Simulation summary

Calculations on ordered Hf0.75Ti0.25O2 (I-42m) with revPBE yield a formation enthalpy of -3.34 eV atom⁻¹.

With GGA-PBEsol, we obtain for Y2AlInN4 (R3m) (remark: without LO-TO splitting) a maximum zone-center phonon frequency (no LO-TO splitting) of 617 cm^-1.

With MACE-MPA-0 (machine-learned potential), we obtain for Nb5O12 (C2) (-0.8% (100) biaxial strain) (remark: doubtful: it relaxed to a cell whose proportions differ from the given one's by over 8%) an average volume per atom of 16.7 Å3/atom.

With r²SCAN, we obtain for CrFePtPd (Pmm2) (+2.25% shear, axes [001] and [010]) a net magnetization of 0.00 Bohr magnetons per atom.

Calculations on MnZnO2 (P3m1) (spin polarization neglected) with GGA-PBEsol yield a unit-cell parameter a of 3.119 Å, a c of 5.234 Å, a mass density of 5.737 g/cm3 and an average nearest-neighbor distance of 1.901 Å.

With LDA, we obtain for MnP-type platinum monogermanide an average DOS within approximately ±0.2 eV of the Fermi level of 0.240 states/eV per atom.

Calculations on Nd3Mn4Ga4 (I-43m) with GGA-PBE yield a unit-cell parameter a of 7.646 Å.

With rigid-ion Morse (force field), we obtain for Mg4Zn3O7 (R-3m) (+3% axial strain along [1-100] at fixed cross-section) an elastic strain energy of 7.896 meV/atom and an axial stress under uniaxial loading (tensile positive) of 8.759 GPa.